Computed values

Crystal; Symmetry; Method; Result; measured
Sr3Th2NpN6; C2/m; r2SCAN shifted to the HSE06 gap; "refractive index at 589 nm (at 33° from c) 2.50; refractive index at 589 nm (along b) 2.59; refractive index at 589 nm (at 14° from a) 2.61"; -
Sr2ZnBiSb; Cmc21; r2SCAN+rVV10 shifted to the HSE06 gap; "refractive index at 589 nm (along a) 4.51; refractive index at 589 nm (along b) 3.99; refractive index at 589 nm (along c) 3.97"; -
monoclinic AcTlRb2F8; P2/m; r2SCAN shifted to the HSE06 gap; "refractive index at 589 nm (at 33° from c) 1.52; refractive index at 589 nm (along b) 1.55; refractive index at 589 nm (at 37° from a) 1.57"; -
hexagonal CsPuO5C; P63/mmc; r2SCAN shifted to the HSE06 gap; "refractive index at 589 nm (across c) 1.64; refractive index at 589 nm (along c) 1.80"; -
α-copper arsenate; P21/c; r2SCAN shifted to the HSE06 gap; "refractive index at 589 nm (at 25° from a) 1.97; refractive index at 589 nm (along b) 1.98; refractive index at 589 nm (at 47° from c) 2.03"; refractive index 1.9 (lammerite, at 589 nm)
VOF3; Pm; r2SCAN+rVV10 shifted to the HSE06 gap; "refractive index at 589 nm (at 46° from a) 1.80; refractive index at 589 nm (along b) 1.90; refractive index at 589 nm (at 43° from c) 1.98"; -
monoclinic UOIBr; Pc; r2SCAN+rVV10 shifted to the HSE06 gap; "refractive index at 589 nm (nearly perpendicular to the bc plane) 2.48; refractive index at 589 nm (at 3° from c) 2.78; refractive index at 589 nm (along b) 3.20"; -
orthorhombic WFe2O6; Pnnm; r2SCAN+U shifted to the HSE06 gap; "refractive index at 589 nm (along a) 2.37; refractive index at 589 nm (along b) 2.58; refractive index at 589 nm (along c) 2.48"; -
rhombohedral MgSnF6 (magnesium hexafluorostannate); R-3; r2SCAN shifted to the HSE06 gap; "refractive index at 589 nm (across c) 1.42; refractive index at 589 nm (along c) 1.41"; -
orthorhombic VNiMg14O16; Pmmm; r2SCAN+U shifted to the HSE06 gap; "refractive index at 589 nm (along a) 1.77; refractive index at 589 nm (along b) 1.75; refractive index at 589 nm (along c) 1.75"; -
C12H12I3N2Sb; P-1; r2SCAN+rVV10 shifted to the HSE06 gap; "refractive index at 589 nm (at 43° from b) 2.02; refractive index at 589 nm (at 12° from c) 2.15; refractive index at 589 nm (at 43° from a) 2.32"; -
rhombohedral PaPm3Cs3S8; R-3m; r2SCAN+rVV10 shifted to the HSE06 gap; "refractive index at 589 nm (across c) 2.23; refractive index at 589 nm (along c) 2.05"; -
K4BiNp3O12; C2/m; r2SCAN shifted to the HSE06 gap; "refractive index at 589 nm (at 3° from c) 2.21; refractive index at 589 nm (along b) 2.27; refractive index at 589 nm (nearly perpendicular to the bc plane) 2.28"; -
trigonal Ba3As2S8; P-3m1; r2SCAN+rVV10 shifted to the HSE06 gap; "refractive index at 589 nm (across c) 2.40; refractive index at 589 nm (along c) 2.41"; -
Ra2H2Po; I4/mmm; r2SCAN shifted to the HSE06 gap + SOC; "refractive index at 589 nm (across c) 2.66; refractive index at 589 nm (along c) 2.71"; -
monoclinic C16H14N2O; P21/m; r2SCAN+rVV10 shifted to the HSE06 gap; "refractive index at 589 nm (along b) 1.70; refractive index at 589 nm (nearly perpendicular to the bc plane) 1.98; refractive index at 589 nm (at 10° from c) 2.01"; -